Simulation summary

crystal & symmetry & case & theory & remark & maximum PF/τ at 300 K [×10¹⁰ W/(m K² s)] & maximum PF/τ at 600 K [×10¹⁰ W/(m K² s)] & maximum PF/τ at 900 K [×10¹⁰ W/(m K² s)] \\
\hline
Ag6SiO4(SeO4) & I41/amd & electrons & r²SCAN+SOC & The undoped crystal's own electrons and holes change the coefficient by 10 μV/K or more up to 10¹⁹ per cm³ at 300 K, up to 10²⁰ at 600 K and up to 10²⁰ at 900 K, and the second set's often at heavier doping and lower temperature too. Those values hang on the gap, and on giving electrons and holes the same relaxation time. r2SCAN can close a real gap. HSE06 gives these bands a gap of 0.81 eV & 2.8 & 8.2 & 15 \\
scandium dioxide (ScO2) & C2/m & negative charge carriers (e⁻) & HSE06+SOC & - & 19 & 39 & 55 \\
Ba2NbN3 & C2/c & negative charge carriers (e⁻) & HSE06+SOC & - & 5.8 & 12 & 22 \\
Sr3O(CO4) & I4/mcm & p-type carriers & r²SCAN+SOC & - & 17 & 44 & 54 \\
Cd2TeS & R3m & electrons & r²SCAN+SOC & The undoped crystal's own electrons and holes change the coefficient by 10 μV/K or more up to 10¹⁸ per cm³ at 600 K and up to 10¹⁹ at 900 K, and the second set's often at heavier doping and lower temperature too. Those values hang on the gap, and on giving electrons and holes the same relaxation time. r2SCAN usually makes a gap too narrow. HSE06 gives these bands a gap of 0.59 eV & 1.2 & 3.5 & 6.7 \\
indium(III) telluride (In2Te3) & Imm2 & negative charge carriers (e⁻) & r²SCAN+SOC & The undoped crystal's own electrons and holes change the coefficient by 10 μV/K or more up to 10¹⁹ per cm³ at 900 K, and the second set's often at heavier doping and lower temperature too. Those values hang on the gap, and on giving electrons and holes the same relaxation time. r2SCAN usually makes a gap too narrow. HSE06 gives these bands a gap of 0.86 eV & 15 & 47 & 78 \\
ZrAsO4 & Cm & electrons & HSE06+SOC & - & 14 & 28 & 32 \\
ordered Mg0.5Zn0.5SnAs2 & I-4 & p-type carriers & HSE06+SOC & - & 7.7 & 28 & 54 \\